DFT results

* NiAs-type NiBi (P63/mmc): GGA-PBEsol bulk modulus 107 GPa
* hexagonal Hf9Mo4Co (P63/mmc): r²SCAN bulk modulus 148 GPa